## HfI2 (space group P63/mmc, No. 194)
HSE06+D3 results
magnetic moment: 0.00 Bohr magnetons per atom

## TaWOsB (space group Cmc21)
DFT (PBEsol) results
magnetic moment: 0.00 Bohr magnetons per atom

## MgCrTe2 (space group P-3m1)
DFT (r2SCAN) results
magnetic moment: 1.00 Bohr magnetons per atom

## Zn2BiSb3 (space group P212121)
r2SCAN+rVV10 results
magnetic moment: 0.00 Bohr magnetons per atom

## Cd2GeSiP4 (space group I-4)
HSE06+D3 results
magnetic moment: 0.00 Bohr magnetons per atom

## Sc2Si4O11 (space group C2, No. 5)
DFT (r2SCAN) results
magnetic moment: 0.00 Bohr magnetons per atom

## Sc3MoN4 (space group P2/c, No. 13)
DFT (r2SCAN) results
magnetic moment: 0.00 Bohr magnetons per atom

## CsBaSr2 (space group Fm-3m, No. 225)
r2SCAN+rVV10 results
magnetic moment: 0.00 Bohr magnetons per atom

## ordered ZnTe0.5S0.5 (space group I-42d, No. 122)
r2SCANh results
magnetic moment: 0.00 Bohr magnetons per atom

## BeSb2 (space group I41/amd, No. 141)
DFT (r2SCAN) results
magnetic moment: 0.00 Bohr magnetons per atom

## Ra8Hg4Sn3Bi (space group Pmm2)
DFT (r2SCAN) results
magnetic moment: 0.00 Bohr magnetons per atom

## Be2SiCN4 (space group I-42m, No. 121)
DFT (r2SCAN) results
magnetic moment: 0.00 Bohr magnetons per atom

## Ti2Nb2CN3 (space group R-3m, No. 166)
DFT (r2SCAN) results
magnetic moment: 0.00 Bohr magnetons per atom

## rhombohedral Pb2ScNbO6 (space group R3, No. 146)
hybrid DFT (HSE06) results
magnetic moment: 0.00 Bohr magnetons per atom

## CsSrInS3 (space group Cmcm, No. 63)
vdW-DF3-opt2 results
magnetic moment: 0.00 Bohr magnetons per atom

## RbVCl6 (space group C2/c, No. 15)
r2SCAN+rVV10 results
magnetic moment: 0.00 Bohr magnetons per atom

## ZnIn7Ga2ON9 (space group Cm, No. 8)
DFT (r2SCAN) results
magnetic moment: 0.00 Bohr magnetons per atom

## HfTa4AlGe2 (space group I4/mcm, No. 140)
DFT (r2SCAN) results
magnetic moment: 0.00 Bohr magnetons per atom

## ordered Sc0.25Ga0.75N (space group P63mc, No. 186)
hybrid DFT (HSE06) results
magnetic moment: 0.00 Bohr magnetons per atom

## LiGaSi2SeS (space group P-3m1, No. 164)
r2SCAN+rVV10 results
magnetic moment: 0.00 Bohr magnetons per atom

## ZnGeTe2 (space group R3m, No. 160)
hybrid DFT (HSE06) results
magnetic moment: 0.00 Bohr magnetons per atom

## AgCd3 (space group Fm-3m, No. 225)
DFT (r2SCAN) results
magnetic moment: 0.00 Bohr magnetons per atom

## CaSO4 (space group I41/amd, No. 141)
DFT (r2SCAN) results
magnetic moment: 0.00 Bohr magnetons per atom

## AgB3O5 (space group Pna21, No. 33)
DFT (r2SCAN) results
magnetic moment: 0.00 Bohr magnetons per atom